Simulation summary

Within HSE, triclinic LiLa2LuSi2O8F2 in P-1, #2 is found to have a calculated direct band gap of 7.12 eV.
Sc18Hf4Zn41 in P3 was studied in r²SCAN, where its density equals 6.46 g/cm³, its energy relative to competing phases equals 22 meV per atom, its crystal binding energy relative to isolated atoms equals 2.88 eV/atom and its electronic density of states at the Fermi level N(EF) equals 0.56 per eV per atom.
Within B3LYP, BeCd7PbSi7As12P4 in P1 is found to have an E_f of -0.19 eV/atom.
Within r²SCAN, the (001) surface of Pd30Rh6Te23 in P1 (remark: on the first side of (001), next to Pd) is found to have a kinetic barrier to dissociation of surface-bound H2S with the r2SCAN meta-GGA of 0.63 eV and a DFT-r2SCAN energy of side-by-side H2S dissociation products of -0.15 eV.
orthorhombic Be5Sb2Te4(1 6 0) surface in C2221, #20 was studied in r2SCAN+rVV10, where its γ_surf equals 0.61 J m-2.
LaY2In3O9 in P63 was studied in HSE, where its volume per atom equals 14.4 Å3/atom.
Within r2SCAN+rVV10, MgNi4Th6N11 in Immm is found to have an E_f of -1.27 eV/atom.
rhombohedral ScAlO3 in R-3, #148 was studied in DFT-LDA, where its E_f equals -3.61 eV/atom.